Ba₃Li₄Sb₄ [Immm, orthorhombic] was studied in r²SCAN+rVV10, where its reflectivity for light of wavelength 450 nm equals 41 %, its reflectivity for light of wavelength 550 nm equals 36 %, its reflectivity for light of wavelength 633 nm equals 32 % and its reflectivity for light of wavelength 650 nm equals 31 %.

Pt₃Ru₃Nb₂ [Pmmm, orthorhombic] was studied in r²SCAN, where its enthalpy of formation equals -0.54 eV atom⁻¹.

C₄H₆Cl₂N₂OV [P1̄, triclinic] was studied in r²SCAN+rVV10, where its N 2p PDOS per atom integrated over occupied states equals 3.6, its mean energy of the filled nitrogen 2p states measured from the valence band edge equals -5.09 eV, its H 1s PDOS per atom integrated over occupied states equals 0.6, its mean energy of the filled hydrogen 1s states measured from the valence band edge equals -6.28 eV, its Cl 3p PDOS per atom integrated over occupied states equals 5.6 and its mean energy of the filled chlorine 3p states measured from the valence band edge equals -2.38 eV.

CrCu₂K₂Te₄ [C2/m, monoclinic] was studied in r²SCAN+rVV10, where its DOS at EF equals 0.27 per eV per atom.

NiZnLa₂O₆ [R3̄, rhombohedral] was studied in HSE06, where its calculated direct gap Eg^dir equals 2.65 eV and its calculated band gap including spin-orbit coupling equals 2.15 eV.

Ag₂Pd₃Sb₂ [R3̄m, rhombohedral] was studied in r²SCAN, where its Sb 5p PDOS per atom integrated over occupied states equals 3.4 and its occupied Sb 5p band center relative to the Fermi level equals -4.10 eV.

Within r²SCAN+U, W₃InO₉ [P6mm, hexagonal] is found to have a reflectivity for light of wavelength 450 nm of 21 %, a reflectivity for light of wavelength 550 nm of 17 %, a reflectivity for light of wavelength 633 nm of 10 % and a reflectivity for light of wavelength 650 nm of 9 %.

double perovskite SmBa₂SbO₆ was studied in r²SCAN shifted to the HSE06 gap, where its photon energy at which the direct absorption coefficient reaches 10 μm⁻¹ equals 6.69 eV, its α_direct at λ = 589 nm equals 0.00 per μm and its ideal solar conversion efficiency of a 0.5 micron thick PV cell without phonon-assisted absorption equals 0.0 %.

Within r²SCAN, IrRu₃Sc₄ [I4/mmm, tetragonal] is found to have a volume of 16.3 Å³ per atom.

ErCoC₆N₆ [P6₃/mmc, hexagonal] was studied in r²SCAN, where its shortest C–N bond length equals 1.16 Å, its shortest Co–C bond length equals 1.87 Å and its shortest Er–N bond length equals 2.32 Å.

MgCrF4 [C2/c] was studied in r²SCAN+U, where its B0 equals 63 GPa.

Within r²SCAN, Ni2Si [Pnma] is found to have an enthalpy of formation of -0.53 eV atom⁻¹. Experimentally, it has a formation enthalpy of -132 kJ/mol (anti-PbCl2 type, low-temperature form, 298 K).